Calculated properties

GGA-PBEsol run on diffusion of the pair of substitutional Cl and a vacancy on Si sites along the (103)[010] symmetric tilt grain boundary in C11b WSi2 (remark: not checked against measurements) finished: segregation energy from the same defect in bulk WSi2 (negative if bound) = -1.68 eV